{"formula": "monoclinic LaCuSe2", "sg": "No. 14", "xc": "r2SCAN+rVV10 shifted to the HSE06 gap", "zero-frequency electronic refractive index": 3.05, "high-frequency dielectric constant": 9.31, "refractive index n (λ = 589 nm)": 3.49, "Δn (long-wavelength limit)": 0.132, "optical birefringence at 589 nm": 0.080, "threshold energy for direct absorption of 1 per micrometer [eV]": 0.73}
{"formula": "LiSiBO4", "sg": "I-4", "xc": "DFT (r2SCAN)", "band gap pressure coefficient [meV/GPa]": 64.0, "calculated derivative of the band gap with respect to ln V [eV]": -6.54, "calculated direct band gap deformation potential ∂E_g,dir/∂ln V [eV]": -8.57, "incompressibility K [GPa]": 102}
{"formula": "hexagonal Ni5Si3", "sg": "No. 193", "xc": "DFT (r2SCAN)", "compression modulus [GPa]": 188}
{"formula": "Ta4NbSn", "sg": "C2/m", "xc": "DFT (r2SCAN)", "avg. Bader vol. (Ta) [Å³]": 18.2, "avg. Bader vol. (Nb) [Å³]": 16.7, "avg. Bader vol. (Sn) [Å³]": 22.2}